DFT results

Formula  Case  Theory  Remark  Result
amorphous HfO2 with 6.7 OH/nm²  reaction Ru(tmm)(CO)3 → Ru(tmm)(CO)2* + CO (Ru(tmm)(CO)3 = tricarbonyl(trimethylenemethane)ruthenium) at a full inhibitor layer of (dimethylamino)trimethylsilane (bound by SiMe3(NMe2) + H* → SiC3H9* + C2H7N; 2.5 per nm²), 1.19 nm² surface unit cell  HSE06-D3(BJ)//r2SCAN+rVV10  not checked against measurements; a higher saddle may lie on the way; an unconfirmed saddle; one patch of a glass that a learned potential made  ΔE‡ relative to the separated reactants 2.33 eV; activation energy from the adsorbed state 3.10 eV; change in transition-state energy on inhibition, inhibited minus uninhibited, most favourable site on each surface 1.61 eV
gas-phase dissociative ionization e⁻ + MnCp2 → MnCp + Cp⁺ + 2 e⁻  -  ωB97M-V//ωB97X-D3(BJ)  not checked against measurements; a ground state's spin is unsure  0 K thermochemical threshold energy 11.37 eV
the reaction Rh(acac)(CO)2* → Rh(CO)2* + acac* on Rh(111) precovered with 23.5 B per nm²  1.57 nm² cell, acac: acetylacetonate  harmonic transition-state theory on optB88-vdW//rev-vdW-DF2  the same calculation in rev-vdW-DF2 missed its lab check on clean surfaces' barriers; the surface itself rearranges; the layer has a lower arrangement that the search missed; the saddle has no imaginary mode on a rigid slab; the search may have missed a lower arrangement of the layer; may be too fast, as any rise to the separated fragments isn't counted  log10 of the forward rate coefficient in s⁻¹ at 200 °C -7.4; log10 of the forward rate coefficient in s⁻¹ at 300 °C -3.9; log10 of the forward rate coefficient in s⁻¹ at 400 °C -1.3
bare Ru(0001)  reaction MoO2Cl2 → MoO2Cl* + Cl* at a full inhibitor layer of ethanol (bound by EtOH → C2H5O* + ½ H2; 5.7 per nm²), less one molecule per cell,, 1.57 nm² cell, gas at 10 Pa  transition-state theory on rev-vdW-DF2//r2SCAN+rVV10  not checked against measurements; from a constrained structure, not a true saddle; the adsorbed precursor is ionized, so this holds only at about one per cell; the inhibitors move aside, over an unknown barrier; the top may be a constrained point on the way into the layer; with estimated vibrations  log10 of the site-normalised net rate (s⁻¹) at 250 °C, parallel reactions not considered 0.4; log10 of the site-normalised net rate (s⁻¹) at 400 °C, parallel reactions not considered 0.2; log10 of the site-normalised net rate (s⁻¹) at 550 °C, parallel reactions not considered 0.1
amorphous InGaZnO4  In atom (bonded to 5 O and 1 H; to 6 O without the defect; 1.98 Å from the defect) at an O vacancy holding two H (charge 0; as two H on metals; the missing O was bonded to 2 In and 1 Zn; nearest metals In at 2.0 Å, In at 2.4 Å, Zn at 3.2 Å, Ga at 3.3 Å and Ga at 3.6 Å)  HSE06 on r2SCAN geometries  such values missed their lab check, which had only other elements; a learned potential made the glass  quadrupole coupling constant C_Q of ¹¹⁵In 229 MHz
gas-phase reaction Al(CH2CHCH2)(CH3)2 → Al(CH2CHCH)(CH3) + CH4  -  transition-state theory on ωB97M(2)//PBE0-D3(BJ) with Lindemann falloff  the same calculation in ωB97M-V missed its lab check on main-group rates  common logarithm of the gas-phase rate coefficient in s⁻¹ at 300 °C, N2 pressure 100 Pa -6.5
O⁻ production by DEA to gas-phase NiO(OH) with Ni(OH) as the neutral fragment  -  CCSD(T)//ωB97X-D3(BJ)  not checked against measurements; spin-contaminated  0 K thermochemical threshold energy 2.53 eV
Pca2₁ ZrO2 with 6.25% Ga on cation sites, compensated by vacancies on 1.56% of O sites  (001) film, -3% biaxial strain, one Zr30Ga2O63 SQS  r2SCAN meta-GGA  not checked against measurements  unit-cell parameter a 5.122 Å; unit-cell edge b 4.910 Å; c 5.188 Å